tetragonal Ta<sub>3</sub>V<sub>2</sub>C<sub>5</sub>(110) (space group I4/mmm, No. 139), 8.7-Å-thick slab | r²SCAN | theoretical band gap 0.0 eV
hexagonal TiAg<sub>2</sub>(10-11) (space group P6/mmm, No. 191), 6.7-Å-thick slab | HISS | theoretical band gap 0.0 eV
ThAu<sub>2</sub>In, (110) slab, thickness ~12 Å, Pd replacing the outermost Au atoms | HSEsol | theoretical band gap 0.0 eV
monoclinic AlSc<sub>2</sub>GaN<sub>4</sub> (space group P2/m, No. 10) | HSE | theoretical band gap 2.3 eV